{"compound": "rhombohedral MoS2(0001) deposited on ε-GaSe(0001)", "method": "r²SCAN+rVV10", "work of separation (WoS) [J m-2]": 0.25, "minimum atom–atom distance between film and substrate [Å]": 3.52, "interface dipole (ID) [eV]": 0.09}
{"compound": "Co(0001) bonded to BaF2(111) (fluorite structure)", "method": "r²SCAN+rVV10 with HSE06 band edges", "φ_Bn [eV]": 3.47}
{"compound": "β-Al0.75In0.5Ga0.75O3/β-Ga2O3 on β-Ga2O3(001)", "method": "a dielectric-dependent hybrid + spin-orbit coupling", "remark": "this method failed a lab check: barrier for holes", "VBM of β-Al0.75In0.5Ga0.75O3 relative to β-Ga2O3 [eV]": 0.112}
{"compound": "Ba2ZrO4(110) deposited on SrZnO2(001)", "method": "r²SCAN+rVV10", "work of separation (WoS) [J m-2]": 1.65, "minimum atom–atom distance between film and substrate [Å]": 2.17, "interface dipole (ID) [eV]": -0.57}
{"compound": "ZrSi2(010) deposited on CaZnF4(001)", "method": "r²SCAN+rVV10", "remark": "this method failed a lab check: work of separation", "work of separation (WoS) [J m-2]": 1.09}
{"compound": "R-3m Pt3Te4(0001) on Pnma SrCO3(001)", "method": "r²SCAN+rVV10", "remark": "this method failed a lab check: work of separation", "work of separation (WoS) [J m-2]": 0.29}
{"compound": "4H-SiC–amorphous Ba0.7Hf0.3O0.79N0.34 interface", "method": "r²SCAN with hybrid band edges", "remark": "a learned potential made the glass", "VBM of 4H-SiC relative to Ba0.7Hf0.3O0.79N0.34 [eV]": 0.467}
{"compound": "GaP(100)/SrBi2Ta2O9(100) junction", "method": "r²SCAN+rVV10 with HSE06 band edges", "VBM of GaP relative to SrBi2Ta2O9 [eV]": 2.16, "CBM of GaP relative to SrBi2Ta2O9 [eV]": 0.63}